Computed values

At the PBE+D3(BJ) level, rhombohedral W3MoS8 [R3m, no. 160] (biaxial ε∥ = -1.5%, (0001) plane) shows a static relative permittivity of 12.0.

According to PBE, hexagonal TiSiC2 [P63mc, no. 186] (+3% strain along the [0001] axis, no transverse cell relaxation) (remark: doubtful) has a static relative permittivity of 20.2.